Simulation summary

| Crystal | Symmetry | System | Functional | Remark | Result |
|---|---|---|---|---|---|
| amorphous multicomponent oxide with In, Ga and Zn cations in a mole ratio of 1:1:2 | - | O atom (bonded to 2 In, 1 Ga and 1 Zn; 3.03 Å from the defect) at an O vacancy holding two H (charge +2; as one H on metal and a hydroxyl; the missing O was bonded to 1 In, 1 Ga and 2 Zn; nearest metals Zn at 2.0 Å, Zn at 2.0 Å, In at 2.2 Å, Ga at 2.4 Å and Zn at 3.4 Å) | LAK on r2SCAN geometries | such values missed their lab check; a learned potential made the glass; the sign means little, as η is near 1 | ¹⁷O NMR quadrupolar coupling parameter C_Q -2.37 MHz |
| gas-phase dissociative electron attachment e⁻ + AlBr3(PMe3) → AlBr2(PMe3)⁻ + Br | - | - | CCSD(T)//ωB97X-D3(BJ) | not checked against measurements | thermodynamic energy threshold E<sub>thr</sub> at 0 K 2.95 eV |
| SrF<sub>2</sub> surface with (111) orientation | - | reaction Sr* + 2 F* + TMEDA(g) → Sr vacancy + SrF2(TMEDA)(g) (TMEDA = tetramethylethylenediamine) at a top Sr atom (originally bonded to 7 F), surface unit cell of 1.29 nm² | rev-vdW-DF2//r2SCAN+rVV10 | not checked against measurements | overall reaction energy per removed atom 4.82 eV |
| near-interface arsenic vacancy in the HfO<sub>2</sub>/Ga-terminated GaAs(001) stack | - | GaAs side of interface 1 (upper cation-terminated (001) face, against HfO<sub>2</sub>), 1.8 Å deep, coordinated by 4 Ga | DFT-HSE06 | one site in one model; the defect moves or rebonds away from this site | net spin moment, q = -4 1 μB; shortest Ga-Ga distance across the vacancy in charge state -4 2.46 Å; Hirshfeld spin moment of the Ga atom carrying the most spin, charge state -4 0.24 μB |
| a free-standing (-111) film of 6 cation layers cut from monoclinic (P21/c) HfO2 | - | with 2 H2O taken up on each face, doped with 2 N for O and 1 O vacancy per 44 Å² cell, dopants in the outermost cation layer | LDA on r2SCAN+rVV10 geometries | the same calculation in r2SCAN+rVV10 missed its lab check | energy change on dopant segregation from the middle of the slab (negative if energetically preferred) -1.972 eV per N |
| amorphous InGaO_x (In/Ga = 1/1) | - | O atom (bonded to 3 Ga at 1.84 to 2.01 Å), defect-free, melt-quenched sample 5 | r2SCAN with semicore states | such values missed their lab check; a learned potential made the glass | ¹⁷O NMR quadrupolar coupling parameter C_Q 5.15 MHz |
| cubic hafnium(III) nitride | Fm-3m | Ge diffusion by exchange with a vacancy, substitutional on the N site, paired with a N vacancy, chemical potentials limited by the elemental phases or spontaneous vacancy formation, competing compounds neglected | DFT-r2SCAN | this method missed its lab check; diffusion in real samples may be far faster | Q with thermal equilibrium vacancies (Hf-rich limit) 3.38 eV; Q with thermal equilibrium vacancies (N-rich limit) 4.26 eV |
| Nb-doped Cu Σ5 (310)[001] symmetric tilt grain boundary (fcc) | - | one solute per 0.81 nm² of boundary area | DFT-r2SCAN | only its sign was checked against measurements | Rice-Wang embrittlement energy per solute atom, signed negative for embrittlers and positive for cohesion enhancers, solute not redistributed after cleavage 1.59 eV; change in ideal work of separation per area, solute remaining where cleavage leaves it 0.32 J/m² |